Computed values

MoO2I2 on the (110) surface of molybdenum was studied in detailed balance with unit sticking on optB88-vdW//rev-vdW-DF2 (remark: the same calculation in rev-vdW-DF2 missed its lab check on binding energies), where its log10 of the desorption rate constant in s⁻¹ (200 °C) equals -46.0, its log10 of the desorption rate constant in s⁻¹ (300 °C) equals -34.7 and its log10 of the desorption rate constant in s⁻¹ (400 °C) equals -26.9.